Compound & Space group & System & Functional & Result \\
\hline
alpha′-Ag3In & Pm-3m & - & r2SCAN & DOS near E$_{F}$ (about ±0.2 eV) 0.290 states/eV per atom; Fermi velocity averaged over the Fermi surface 12.70 10⁵ m/s; orientationally averaged unscreened plasma frequency 8.576 eV; orientation-averaged ρλ product 9.105 10⁻¹⁶ Ω m² \\
FeGaSi & F-43m & on the lattice of FeGaGe & PBEsol+SOC & DOS near E$_{F}$ (about ±0.2 eV) 0.852 states/eV per atom; largest atomic spin magnetic moment 0.001 μ_B \\
LaPtNiSi & #160 & - & r2SCAN & DOS near E$_{F}$ (about ±0.2 eV) 0.455 states/eV per atom; Fermi velocity averaged over the Fermi surface 5.736 10⁵ m/s; orientationally averaged unscreened plasma frequency 4.948 eV; in-plane Drude plasma frequency 5.672 eV; ω$_{p}$ ∥ c 3.017 eV; orientation-averaged ρλ product 13.40 10⁻¹⁶ Ω m² \\
Zr2Ti2BiSb & I4mm & - & r2SCAN & DOS near E$_{F}$ (about ±0.2 eV) 0.630 states/eV per atom \\
ZnLaPt2Al2 & P-3m1 & on the lattice of MgLaPt2Al2 & HSE06 & DOS near E$_{F}$ (about ±0.2 eV) 0.400 states/eV per atom \\
Ge$_{2}$C & #119 & - & r2SCAN & DOS near E$_{F}$ (about ±0.2 eV) 0.026 states/eV per atom \\
LiPdP & #216 & - & WC & DOS near E$_{F}$ (about ±0.2 eV) 0.527 states/eV per atom; Fermi velocity averaged over the Fermi surface 7.150 10⁵ m/s \\
PrMn$_{2}$SiGe & #63 & - & PBEsol+SOC & DOS near E$_{F}$ (about ±0.2 eV) 1.482 states/eV per atom; largest atomic spin magnetic moment 1.715 μ_B; maximum on-site orbital magnetic moment (absolute value) 1.498 μ_B \\
ordered CdSe$_{0.25}$Te$_{0.75}$ & #65 & at the lattice parameters of Ca$_{4}$SeTe$_{3}$ & r2SCAN & DOS near E$_{F}$ (about ±0.2 eV) 0.483 states/eV per atom \\
Sc3Zn2Ga & P-3m1 & -0.8% biaxial strain in the (0001) plane & BLYP & DOS near E$_{F}$ (about ±0.2 eV) 0.823 states/eV per atom \\
TiTa$_{2}$Nb$_{5}$ & #139 & - & HISS+SOC & DOS near E$_{F}$ (about ±0.2 eV) 1.159 states/eV per atom \\
ScAu$_{2}$Sb & #123 & - & HSE06 & DOS near E$_{F}$ (about ±0.2 eV) 0.331 states/eV per atom; Fermi velocity averaged over the Fermi surface 7.133 10⁵ m/s \\